compound & space group & system & method & remark & result \\
\hline
monoclinic ZrO$_2$ & - & complex of a chlorine atom occupying an oxygen lattice site and a silicon atom occupying a zirconium lattice site & HSE06 hybrid DFT & some electrons of Si_Zr(-2) may be the host's own & pairing energy ((Cl$_{\mathrm{O}}$–Si$_{\mathrm{Zr}}$)$^{1-}$ formed from Cl$_{\mathrm{O}}^{1+}$ + Si$_{\mathrm{Zr}}^{2-}$, positive if bound) 1.34 eV \\
monoclinic ordered Hf$_{0.5}$Zr$_{0.5}$O$_2$ & #7 & complex of an aluminum atom occupying a zirconium lattice site and a lanthanum atom occupying a hafnium lattice site, chemically ordered alloy & r2SCAN meta-GGA & the host may rearrange around Al_Zr–La_Hf(0) & pairing energy ((Al$_{\mathrm{Zr}}$–La$_{\mathrm{Hf}}$)$^{0}$ formed from Al$_{\mathrm{Zr}}^{0}$ + La$_{\mathrm{Hf}}^{0}$, positive if bound) 1.04 eV \\
beta-Ga$_2$O$_3$ & - & complex of a germanium atom occupying a gallium lattice site and a sulfur atom occupying an oxygen lattice site & HSE06 hybrid DFT & - & pairing energy ((Ge$_{\mathrm{Ga}}$–S$_{\mathrm{O}}$)$^{3+}$ formed from Ge$_{\mathrm{Ga}}^{1+}$ + S$_{\mathrm{O}}^{2+}$, positive if bound) -0.98 eV; pairing energy ((Ge$_{\mathrm{Ga}}$–S$_{\mathrm{O}}$)$^{1+}$ formed from Ge$_{\mathrm{Ga}}^{1+}$ + S$_{\mathrm{O}}^{0}$, positive if bound) -0.15 eV \\
beta-Si$_3$N$_4$ & #176 & complex of a germanium atom occupying a silicon lattice site and a germanium atom occupying a silicon lattice site & PBE0 & - & pairing energy ((Ge$_{\mathrm{Si}}$–Ge$_{\mathrm{Si}}$)$^{0}$ formed from Ge$_{\mathrm{Si}}^{0}$ + Ge$_{\mathrm{Si}}^{0}$, positive if bound) -0.05 eV; pairing energy ((Ge$_{\mathrm{Si}}$–Ge$_{\mathrm{Si}}$)$^{2-}$ formed from Ge$_{\mathrm{Si}}^{2-}$ + Ge$_{\mathrm{Si}}^{0}$, positive if bound) 0.11 eV \\
GaAs & - & complex of antisite arsenic on the gallium sublattice and a nitrogen atom occupying an arsenic lattice site & HSE06 hybrid DFT & - & pairing energy ((As$_{\mathrm{Ga}}$–N$_{\mathrm{As}}$)$^{0}$ formed from As$_{\mathrm{Ga}}^{0}$ + N$_{\mathrm{As}}^{0}$, positive if bound) 1.02 eV \\
monoclinic InGaZnO$_4$ & #10 & complex of antisite gallium on the zinc sublattice and an indium vacancy, chemically ordered alloy & PBE0 & Ga_Zn–v_In can rearrange into a lower defect & pairing energy ((Ga$_{\mathrm{Zn}}$–V$_{\mathrm{In}}$)$^{1-}$ formed from Ga$_{\mathrm{Zn}}^{1+}$ + V$_{\mathrm{In}}^{2-}$, positive if bound) 0.76 eV; pairing energy ((Ga$_{\mathrm{Zn}}$–V$_{\mathrm{In}}$)$^{2-}$ formed from Ga$_{\mathrm{Zn}}^{1+}$ + V$_{\mathrm{In}}^{3-}$, positive if bound) 0.96 eV \\
monoclinic HfO2 & P21/c & Ta on Hf's site next to interstitial H & r2SCAN meta-GGA & - & pairing energy ((Ta$_{\mathrm{Hf}}$–H$_{\mathrm{i}}$)$^{2+}$ formed from Ta$_{\mathrm{Hf}}^{1+}$ + H$_{\mathrm{i}}^{1+}$, positive if bound) -0.14 eV; pairing energy ((Ta$_{\mathrm{Hf}}$–H$_{\mathrm{i}}$)$^{0}$ formed from Ta$_{\mathrm{Hf}}^{1+}$ + H$_{\mathrm{i}}^{1-}$, positive if bound) 0.63 eV; pairing energy ((Ta$_{\mathrm{Hf}}$–H$_{\mathrm{i}}$)$^{1-}$ formed from Ta$_{\mathrm{Hf}}^{0}$ + H$_{\mathrm{i}}^{1-}$, positive if bound) 0.24 eV; pairing energy ((Ta$_{\mathrm{Hf}}$–H$_{\mathrm{i}}$)$^{2-}$ formed from Ta$_{\mathrm{Hf}}^{1-}$ + H$_{\mathrm{i}}^{1-}$, positive if bound) -0.10 eV \\
HfSiO4 & I41/amd & Al on Si's site next to Si on Hf's site & HSE06 hybrid DFT & Al_Si–Si_Hf(+1) can rearrange into a lower defect; Al_Si–Si_Hf can rearrange into a lower defect; the host may rearrange around Al_Si–Si_Hf(+1) & pairing energy ((Al$_{\mathrm{Si}}$–Si$_{\mathrm{Hf}}$)$^{1+}$ formed from Al$_{\mathrm{Si}}^{0}$ + Si$_{\mathrm{Hf}}^{1+}$, positive if bound) 0.95 eV \\
β-SiC & - & complex of an oxygen atom occupying a carbon lattice site and a silicon vacancy & HSE06 hybrid DFT & v_Si(+1) can rearrange into a lower defect; v_Si can rearrange into a lower defect & pairing energy (p-type limit, E$_F$ = E$_v$, positive if bound) 2.08 eV \\
GaN & - & complex of a manganese atom occupying a gallium lattice site and a nitrogen vacancy & HSE06 hybrid DFT & - & pairing energy ((Mn$_{\mathrm{Ga}}$–V$_{\mathrm{N}}$)$^{3+}$ formed from Mn$_{\mathrm{Ga}}^{2+}$ + V$_{\mathrm{N}}^{1+}$, positive if bound) 0.20 eV; pairing energy ((Mn$_{\mathrm{Ga}}$–V$_{\mathrm{N}}$)$^{2+}$ formed from Mn$_{\mathrm{Ga}}^{1+}$ + V$_{\mathrm{N}}^{1+}$, positive if bound) 0.26 eV; pairing energy ((Mn$_{\mathrm{Ga}}$–V$_{\mathrm{N}}$)$^{1+}$ formed from Mn$_{\mathrm{Ga}}^{0}$ + V$_{\mathrm{N}}^{1+}$, positive if bound) 0.49 eV; pairing energy ((Mn$_{\mathrm{Ga}}$–V$_{\mathrm{N}}$)$^{0}$ formed from Mn$_{\mathrm{Ga}}^{1-}$ + V$_{\mathrm{N}}^{1+}$, positive if bound) 1.26 eV; pairing energy ((Mn$_{\mathrm{Ga}}$–V$_{\mathrm{N}}$)$^{1-}$ formed from Mn$_{\mathrm{Ga}}^{1-}$ + V$_{\mathrm{N}}^{0}$, positive if bound) 1.27 eV \\
Si & - & complex of a substitutional gallium dopant and a substitutional zinc dopant & HSE06 hybrid DFT & - & pairing energy (p-type limit, E$_F$ = E$_v$, positive if bound) 1.18 eV; pairing energy (E$_F$ = E$_v$ + E$_g$/2, positive if bound) 0.70 eV; pairing energy (n-type limit, E$_F$ = E$_c$, positive if bound) -0.39 eV; pairing energy (neutral pair from neutral constituents, positive if bound) 1.18 eV \\
zincblende BN & - & complex of a nitrogen vacancy and hydrogen at an interstitial site & r2SCAN meta-GGA & v_N–H_i(-1) can rearrange into a lower defect; v_N–H_i can rearrange into a lower defect; v_N can rearrange into a lower defect & pairing energy ((V$_{\mathrm{N}}$–H$_{\mathrm{i}}$)$^{1-}$ formed from V$_{\mathrm{N}}^{0}$ + H$_{\mathrm{i}}^{1-}$, positive if bound) 4.11 eV \\